Crystal  Space group  Case  Theory  Result
cubic platinum(II,IV) oxide  Pm-3n  metal: Mg  r²SCAN  reduction potential vs. Mg 2.65 V; specific capacity for the first step of reduction by magnesium 55 mAh/g
orthorhombic Mg3TeS2  Cmc2_1  metal: Mg  r²SCAN  reduction potential vs. Mg 0.00 V; specific capacity for the first step of reduction by magnesium 0 mAh/g; oxidation potential vs. Mg metal 1.05 V; Mg capacity of the first oxidation step 101 mAh/g